At the harmonic transition-state theory on rev-vdW-DF2 level, the reaction CH3CC* → CH2CC* + H* on Mo/N-terminated β-Mo2N(001) (remark: this method missed its lab check on barriers) shows a log10(k_f/s⁻¹) at 200 °C of 9.2, a log10(k_f/s⁻¹) at 300 °C of 9.7 and a log10(k_f/s⁻¹) at 400 °C of 10.1.
According to TASK, missing O atom near the interface of amorphous Al2O3 with amorphous InGaZnO4 (3-coordinated site (all Al) in amorphous Al2O3, 1.4 Å away from interface 2) (remark: one site in one model; a nearby site is lower; a lower state of another sort isn't counted; not converged with the cell's size; a lower structure may be missing; the same calculation in HSE06 missed its lab check) has an effective correlation energy U_eff at charge state +1 of -2.13 eV.